Simulation summary

r2SCAN+rVV10 run on NaFr₂AsI₆ (No. 225) finished: mean atomic volume = 42 Å3/atom
DFT-HSE06 run on LuGeTaO₆ (No. 149) finished: calculated Eg (direct) = 5.14 eV
DFT-HSE06 run on tungsten(IV) selenide (No. 12) finished: calculated energy gap = 0.0 eV; vs measured: WSe2 (P63/mmc): band gap 1.2 eV (indirect)
DFT-r2SCAN run on InPd₂Li (No. 225) finished: theoretical density = 8.95 g/cm^3, cohesive energy of the solid = 3.67 eV per atom, D(EF) = 0.387 per eV per atom
G0W0 with spin-orbit coupling run on BiSbO₃ (No. 9) finished: calculated energy gap = 3.6 eV
r2SCAN+rVV10 run on Mg₂Na₃K₂P₂ (No. 139) finished: theoretical density = 1.59 g/cm^3, cohesive energy of the solid = 2.26 eV per atom, D(EF) = 0.21 per eV per atom
DFT-r2SCAN run on MgY₂H₂ (No. 139) finished: ρ(300 K) = 25 μΩ·cm
DFT-r2SCAN run on lead sulphide (No. 83) finished: net spin moment = 0.0 μB per atom